According to r2SCAN+rVV10, In2SeS2 (I41md) has an elastic constant (C11) of 45.9 GPa, an elastic constant (C12) of 8.6 GPa, an elastic constant (C13) of 10.2 GPa, an elastic constant (C33) of 36.0 GPa, an elastic constant (C44) of 13.7 GPa and an elastic constant (C66) of 6.1 GPa.
According to r2SCAN+U, SrCeO2Br (Cmc2_1, orthorhombic) has an electron mass (along c) of 0.38 m_e, an electron mass (along a) of 0.39 m_e and an electron mass (along b) of 1.7 m_e.
At the DFT-HSE06 level, rubidium manganese bromide (P6_3/mmc, hexagonal) shows a calculated band gap of 4.63 eV.
According to r2SCAN+rVV10, orthorhombic copper germanate has an energy of formation of -1.40 eV per atom.
According to r2SCAN shifted to the HSE06 gap, ScInIrO6 (P-31c, trigonal) has a refractive index at long wavelengths of 2.72, an electronic permittivity of 7.41, a refractive index at 589 nm of 3.66, a birefringence at long wavelengths of 0.134, a birefringence at 589 nm of 0.949 and an onset of direct absorption at 1 per μm of 1.79 eV.
According to r2SCAN+rVV10, Cs3PmTm2S6 (C2/m, monoclinic) has a mean Bader basin volume (Cs) of 34.8 Å³, a mean Bader basin volume (Pm) of 18.5 Å³, a mean Bader basin volume (Tm) of 14.7 Å³ and a mean Bader basin volume (S) of 31.7 Å³.
According to DFT-r2SCAN, CsLiFeS2 (Cmme, orthorhombic) has an electron density of states mass of 7.0 m_e, an effective density of conduction states at 300 K of 4.7e+20 per cm³, a distance to the next conduction band of its spin of 0.20 eV, a hole mass of 9.4 m_e, a hole density of states mass of 13 m_e and an effective density of valence states at 300 K of 1.1e+21 per cm³.
At the DFT-r2SCAN level, LiPrGe (P-62m, hexagonal) shows a mean Bader charge (Li) of 0.85 e, a mean Bader charge (Pr) of 1.39 e and a mean Bader charge (Ge) of -2.24 e.
At the DFT-r2SCAN level, Li2Cu2HfS4 (C2/m, monoclinic) shows an energy above hull of 33 meV/atom, a cohesive energy of 4.44 eV/atom, a density of 4.88 g/cm³ and a formation energy with spin-orbit coupling of -1.199 eV/atom.
According to DFT-HSE06, C12H12CuN4O4 (C2/c) has a calculated least direct gap of 3.09 eV.
According to r2SCAN+rVV10, C16H17N5O2 (Cc) has an electrons per atom (filled shells, C 2p) of 2.7, a band centre from the valence band top (filled shells, C 2p) of -4.48 eV, an electrons per atom (filled shells, H 1s) of 0.6, a band centre from the valence band top (filled shells, H 1s) of -4.93 eV, an electrons per atom (filled shells, O 2p) of 4.6 and a band centre from the valence band top (filled shells, O 2p) of -3.00 eV.
According to r2SCAN+U shifted to the HSE06 gap, Ni3Pa2O8 (C2/m) has a refractive index at long wavelengths of 2.16, an electronic permittivity of 4.67, a refractive index at 589 nm of 2.22, a birefringence at long wavelengths of 0.124, a birefringence at 589 nm of 0.136 and a Abbe number of 25.
At the DFT-r2SCAN level, NdTm3S6 (P2_1/m, monoclinic) shows a mean Bader charge (Nd) of 1.97 e, a mean Bader charge (Tm) of 1.99 e and a mean Bader charge (S) of -1.32 e.
According to DFT-r2SCAN, K3LuF6 (C2/m, monoclinic) has an electrons per atom (filled shells, F 2p) of 5.7 and a band centre from the valence band top (filled shells, F 2p) of -1.91 eV.
According to DFT-r2SCAN, BaIn3Al (I4mm, tetragonal) has an electrons per atom (filled shells, Al 3p) of 2.4 and a band centre from the Fermi level (filled shells, Al 3p) of -2.94 eV.
According to DFT-r2SCAN, Ni7Pt4 (P-1, triclinic) has a volume of 12.6 Å³ per atom.